DFT results

- gaseous CuCp(thf), thf: tetrahydrofuran: PBE0-D3(BJ) minimum Cu-C distance from the central atom to a ligand 1.974 angstrom, maximum Cu-C distance between the central atom and its ligands 2.655 angstrom, distance from the central Cu to the ligand O atom 1.944 angstrom, IAO net atomic charge on the central copper atom 0.71 e, net atomic charge of the central copper atom by Bader partitioning 0.52 e
- gaseous CuCp⁻, doublet, anion of: (cyclopentadienyl)copper: ωB97X-D3(BJ) (remark: a structure keeps a stray imaginary mode) distance from the Cu centre to the nearest ligand C atom 2.257 angstrom, largest Cu–C separation between centre and ligand 2.604 angstrom